First-principles data

Q: What does anisotropic Eliashberg theory in r2SCAN give for tetragonal Ir4SrB4 (space group No. 86)?
A: The anisotropic Eliashberg Tc (r2SCAN) is 3.7 K.

Task: estimate the anisotropic Eliashberg theory in r2SCAN result for tetragonal Ga4Ti2Zr (space group No. 139).
Answer: anisotropic Eliashberg Tc (r2SCAN) 0.7 K

Q: What does anisotropic Eliashberg theory in r2SCAN give for hexagonal GaTi2N (space group No. 194)?
A: The anisotropic Eliashberg Tc (r2SCAN) is 0.0 K.

Task: estimate the anisotropic Eliashberg theory in r2SCAN result for tetragonal MoTaN (space group No. 129).
Answer: anisotropic Eliashberg Tc (r2SCAN) 5.7 K

Task: estimate the anisotropic Eliashberg theory in r2SCAN result for TiAl2 (space group Cmmm).
Answer: anisotropic Eliashberg Tc (r2SCAN) 0.0 K

Task: estimate the anisotropic Eliashberg theory in r2SCAN result for monoclinic Ti6N5 (space group No. 12).
Answer: anisotropic Eliashberg Tc (r2SCAN) 3.5 K

Task: estimate the anisotropic Eliashberg theory in r2SCAN result for cubic Ir7Sc4Si6 (space group No. 229).
Answer: anisotropic Eliashberg Tc (r2SCAN) 0.0 K

Task: estimate the anisotropic Eliashberg theory in r2SCAN result for tetragonal TaBa2O4 (space group No. 139).
Answer: anisotropic Eliashberg Tc (r2SCAN) 0.3 K